At the PET-OMAD-S (machine-learned potential) level, the ordered Zr0.2Ti0.8N (001) surface in I4/m (4.3 Å thick film) shows a surface energy of 1.3 J m-2.
At the PBEsol level, the ordered Hf0.5Zr0.5O2 (100) surface in P21 (5.0 Å thick film) shows a surface energy of 1.7 J m-2.
At the PET-MAD-S 1.6 (machine-learned potential) level, the NbSi6Ta2 (001) surface in C222 (13.1 Å thick film) shows a surface energy of 2.4 J m-2.
According to PBE+D3, the ordered Sn0.5Si0.5O2 (100) surface in P-421m (6.8 Å thick film) (remark: doubtful: it includes the strain energy of another functional's geometry) has a surface energy of 1.1 J m-2.
At the LDA level, the rhombohedral Sb (0001) surface (14.7 Å thick film) shows a surface energy of 0.4 J m-2.
At the SevenNet-0 (machine-learned potential) level, the corundum-type In2O3 (0001) surface in R-3c (9.7 Å thick film) shows a surface energy of 1.0 J m-2.
At the r2SCAN level, the (100) surface of RuCo5 in C2/m (12.2 Å film) (remark: doubtful: it includes the strain energy of another functional's geometry) shows a surface energy of 2.4 J m-2.
In experiments on Si3N4 (phase not stated), the mean surface energy is 1.8 J/m² (clean powder surface). At the non-SCC DFTB (tight binding) level, the (0001) surface of beta-Si3N4 in P63/m (7.3 Å film) shows a surface energy of 1.6 J m-2.
At the PBE level, the (001) surface of RbF in Fm-3m (5.5 Å film) shows a surface energy of 0.2 J m-2.
At the PBE+U level, the ordered Hf0.5Ti0.5O2 (010) surface in P21212 (5.1 Å thick film) (remark: doubtful: it includes the strain energy of another functional's geometry) shows a surface energy of 1.2 J m-2.
According to PET-OMat-S (machine-learned potential), the CoRh (10-10) surface in P63/mmc (9.1 Å thick film) has a surface energy of 2.0 J m-2.
When F2Sr (fluorite, Fm-3m) is measured, the surface energy is 0.26 J/m² (controlled cleavage). At the WC level, the fluorite-type F2Sr (110) surface (10.4 Å thick film) shows a surface energy of 0.7 J m-2.
At the PET-OMat-S (machine-learned potential) level, the Rh5Ru (100) surface in C2/m (5.7 Å thick film) shows a surface energy of 2.4 J m-2.
According to PBEsol, the GeSiTi (110) surface in F222 (4.2 Å thick film) has a surface energy of 1.9 J m-2.
At the PET-OMAD-S (machine-learned potential) level, the ordered W0.5Mo0.5GeSi (010) surface in Amm2 (4.6 Å thick film) shows a surface energy of 1.9 J m-2.
According to PBE+D4, the B3 AlAs (110) surface (8.1 Å thick film) (remark: doubtful: it includes the strain energy of another functional's geometry) has a surface energy of 0.9 J m-2.